First-principles data

| Formula | Space group | Method | Magnetization M [μB per atom] |
|---|---|---|---|
| YFeNi2 | P63/mmc | r2SCAN | 0.0 |
| cesium plutonium tin chloride (CsPuSnCl6) | P312, no. 149 | r2SCAN+U | 0.6 |